First-principles data

* Pd6InSn in Fm-3m, #225: PET-OMat-S (machine-learned potential) B_0 142 GPa
* Y2PSb in P4/mmm, #123: MACE-MPA-0 (machine-learned potential) B_0 70 GPa
* GaSi2HS in P3m1, #156: rev-vdW-DF2 B_0 32 GPa
* Zr3Rh2In3 in P-62m: PBEsol B_0 131 GPa
* La2ZnPtO6 in R-3, #148: PBEsol B_0 169 GPa
* Ca2PCl in R-3m: PET-OMat-S (machine-learned potential) B_0 34 GPa
* body-centered cubic V, started as R-3m: r2SCAN B_0 194 GPa; vs expt.: bulk modulus = 160 GPa (298 K)
* Sc5Ga3N8 in P4mm, #99: PBEsol B_0 211 GPa
* ZrSiN2O in Cc, #9: PBEsol B_0 131 GPa
* MgZn3Te2SSe in Amm2, #38: SevenNet-l3i5 (machine-learned potential) B_0 50 GPa
* BaSr2CaPd in P4/mmm, #123: PBEsol B_0 22 GPa
* AlRuAs in P4/nmm, #129: HSE06 B_0 154 GPa
* YMgLaAg in F-43m: PBEsol B_0 50 GPa
* CsVS2 in C2/c, #15: SevenNet-l3i5 (machine-learned potential) B_0 13 GPa
* ScHfTi2O4 in P2/m, #10: PBEsol B_0 226 GPa
* Ba2CdSeO6 in Fm-3m, #225: PBEsol B_0 128 GPa